Calculations on Li4 N2 Pb1 in I41/amd with HSEsol (remark: doubtful: the step to a band edge, which was taken from another method's bands, may not hold here) yield a theoretical VBM–CBM gap of 0.66 eV. With SevenNet-l3i5 (machine-learned potential), we obtain for Cd1 Mg1 S2 in P3m1 a frequency of the lowest Γ-point optical mode (negative values denote imaginary frequencies) of 61.98 1/cm. Calculations on Lu3 N5 Sc2 in R-3m with DFT-PBEsol yield a theoretical VBM–CBM gap of 0.00 eV. With DFT-PBEsol, we obtain for C6 Ta5 Ti1 in C2/m (-2.4% (001) biaxial strain) an a-axis length of 13.29 angstrom, a cell parameter along the b axis of 3.054 angstrom, a lattice constant c of 6.341 angstrom, a mass per unit volume of 13.54 g cm⁻³, a mean distance to the closest neighbouring atom of 2.147 angstrom and a smallest first-neighbour distance of titanium of 2.141 angstrom. With GFN1-xTB (tight binding), we obtain for Ge3 Si2 Sn1 in I-4m2 (+3% (001) biaxial strain) an E_strain of 12.67 meV atom⁻¹ and a mean in-plane normal stress in the tension-positive convention of 2.684 GPa. With PET-OMat-S (machine-learned potential), we obtain for C2 Fe6 Ge1 Sn1 in P4/mmm (remark: without LO-TO splitting) a top zone-centre optical mode of 756 1/cm. With DFT (r2SCAN), we obtain for Mg2 O5 Zn3 in Imm2 (+1.5% (010) biaxial strain) an E_strain of 3.967 meV atom⁻¹ and a mean in-plane normal stress in the tension-positive convention of 3.557 GPa. Calculations on Cd1 Mg1 O8 Si2 Zn2 in C2 (-1.5% (010) biaxial strain) with SCAN (remark: doubtful) yield a reciprocal of the direction-averaged inverse hole effective mass of 3.559 m₀.